DFT results

Calculations on RhPdIn2 (P4/mmm, no. 123) with r2SCAN+rVV10 yield a shear modulus G of 35 GPa and a Young's modulus of 98 GPa.